* VSiC2(11-20) surface [R3m, #160], film thickness 7.7 Å: PET-OMAD-S (machine-learned potential) surface energy 2.33 J/m²
* SnCdTe2(11-20) surface [R-3m, #166], film thickness 4.4 Å: PET-MAD-S 1.6 (machine-learned potential) surface energy 0.14 J/m²
* orthorhombic nickel monosilicide(0 1 0) surface [Pnma, #62], film thickness 6.8 Å: DFT-PBE surface energy 1.84 J/m²
* NiAs-type titanium monosulfide(10-10) surface, film thickness 8.3 Å: MACE-MPA-0 (machine-learned potential) surface energy 0.95 J/m²
* herzenbergite (tin monosulfide), (0 1 0) surface plane, film thickness 4.0 Å: PET-OMAD-S (machine-learned potential) surface energy 0.32 J/m²
* hexagonal tungsten trioxide(11-20) surface [P6/mmm, #191], film thickness 12.4 Å: DFT-PBEsol (remark: doubtful: it includes the strain energy of another functional's geometry) surface energy 1.35 J/m²
* CoPt2Cu [Pmmm], (110) surface, 6.5 Å film: SevenNet-l3i5 (machine-learned potential) surface energy 1.67 J/m²
* TiTa2Si6 [C222], (001) surface, 6.6 Å film: PET-OMAD-S (machine-learned potential) surface energy 2.36 J/m²
* zircon-type hafnium silicate(1 1 0) surface, film thickness 11.6 Å: PW91 (remark: doubtful: it includes the strain energy of another functional's geometry) surface energy 1.20 J/m²
* Sn2Ge4Se3Te3(0 1 0) surface [Cm, #8], film thickness 6.3 Å: SevenNet-l3i5 (machine-learned potential) surface energy 0.34 J/m²
* hcp La [P63/mmc], (0001) surface, 6.0 Å film: MACE-MPA-0 (machine-learned potential) surface energy 0.51 J/m²
* CaCdZnSb2 [P3m1], (11-20) surface, 4.5 Å film: DFT-PBEsol surface energy 0.49 J/m²
* MgCoO2 [Pmn21], (100) surface, 8.2 Å film: rigid-ion Morse (force field) (remark: not the ground state) surface energy 1.24 J/m²
* NbMo(1 0 0) surface [Cmmm, #65], film thickness 9.7 Å: DFT-PBEsol (remark: doubtful: it includes the strain energy of another functional's geometry) surface energy 3.39 J/m²
* LiAuSn2(10-10) surface [P-3m1, #164], film thickness 15.0 Å: DFT (LDA) (remark: doubtful: it includes the strain energy of another functional's geometry) surface energy 0.80 J/m²
* PtNiGeSi [P21/m], (010) surface, 7.2 Å film: DFT-PBEsol (remark: doubtful: it includes the strain energy of another functional's geometry) surface energy 1.65 J/m²